formula & symmetry & case & method & remark & result \\
\hline
Pd2NiGe4 & R-3m & (11-20) surface, 5.8 Å film & r2SCAN & doubtful & electronic density of states near the Fermi level (within about 0.2 eV) 0.422 states/eV per atom \\
CoCu$_6$Al & R$\bar{3}$m & (11$\bar{2}$0)-oriented surface, 8.0 Å thick film & HISS & doubtful: it includes the strain energy of another functional's geometry & specific surface energy 1.49 J/m^2 \\
HgIn$_4$As$_4$Se & R3m & Pb$_{In}$ defect (site 2 of 4), 25% Pb substitution & HSE06 & - & theoretical occupied-unoccupied gap 0.000 eV \\
Sr$_8$PtBi$_5$ & I$\bar{4}$ & V$_{Bi}^{×}$ defect (site 2 of 2), pure-element reservoirs, 28-atom supercell & r²SCAN+D3(BJ) & doubtful: it includes the strain energy of another functional's geometry & energy of formation 1.62 eV \\
Ag$_7$In & Fm$\bar{3}$m & Cd$_{In}$ defect, on 1 of 4 sublattice sites & r2SCAN & - & a 8.283 Å; mean dopant–neighbour distance over the 12 closest atoms 2.919 Å; relative variation of the volume per atom -0.193 % \\
InGa$_2$B$_2$P$_5$ & R3m & (11$\bar{2}$0)-oriented surface, 5.4 Å thick film & r2SCAN & doubtful: the cells may differ in a second way, such as a distortion that only some of them made, so their differences needn't come from the stated change & valence band maximum below the vacuum level 4.64 eV \\
orthorhombic SrZrO$_3$ & Pnma & Ag$_{Sr}$ defect, on 1 of 8 sublattice sites & PBEsol & - & total magnetization of the cell 1 μB; largest local magnetic moment (spin contribution) 0.318 μB \\
CdZn4O5 & I-4 & N substituting for O (next to 1 Cd and 3 Zn), 1 in 15 & r²SCAN+D4 & - & total magnetization of the cell 1 μB; largest local magnetic moment (spin contribution) 0.574 μB \\
RbNaHg$_2$Br$_6$ & R$\bar{3}$ & - & PBEsol+D3 & doubtful & reciprocal of the direction-averaged inverse hole effective mass 1.669 m0 \\
NbWV2O8 & Cm & N substituting for O (site 4 of 8), 1 in 24 & PBEsol & - & substitutional energy 2.22 eV \\
CuMnRhSe4 & Imma & As substituting for Se (next to 1 Cu, 2 Mn and 1 Rh), 1 in 16 & PBEsol & not the ground state & substitutional energy 0.65 eV \\
GaAlSe$_3$ & Cmc2$_1$ & sheet, 1-layer-thick film & HISS+SOC & - & valence band maximum below the vacuum level 6.95 eV \\